{"formula": "m-ZrO2", "case": "oxygen–zirconium divacancy, charge -1, spin 1/2, on the O site with 3 Zr at a mean 2.09 Å, about C1 symmetry, nucleus: Zr with 7 O at 2.06 to 2.26 Å, 2.22 Å from the atom with the most spin", "xc": "DD-PBE0 on HSE06 geometries", "remark": "this charge is never the stable one; the isotropic part is numerically unsure by about 3 MHz; the isotropic part lacks core polarization", "⁹¹Zr isotropic hyperfine coupling constant [MHz]": 10.6}
{"formula": "HfZrO4", "sg": "Pc", "case": "O self-interstitial paired with an O self-interstitial, polar orthorhombic phase, Hf and Zr in alternate (001) planes, charge -1, spin 1/2, about C1 symmetry, nucleus: Zr with 9 O at 2.04 to 2.82 Å, 2.1 Å from the atom with the most spin", "xc": "PBEsol on HSE06 geometries", "remark": "this charge is never the stable one; the isotropic part is numerically unsure by about 3 MHz; the isotropic part lacks core polarization", "⁹¹Zr isotropic hyperfine coupling constant [MHz]": 11.5}
{"formula": "α-quartz SiO2", "sg": "P3221", "case": "Zr on Si's site next to a vacancy of O, charge -1, spin 1/2, about C1 symmetry, nucleus: Zr with 3 O at 1.98 to 2.01 Å, part of the defect and with the most spin", "xc": "r2SCAN on HSE06 geometries", "remark": "hardly checked against measurements for such a metal; much of the isotropic part may be the PAW potential's error; the isotropic part is numerically unsure by about 3 MHz; the orbital term is left out, and may be large; the isotropic part lacks core polarization; in a test radical the isotropic part was over 25% off the all-electron value", "⁹¹Zr isotropic hyperfine coupling constant [MHz]": 4.05}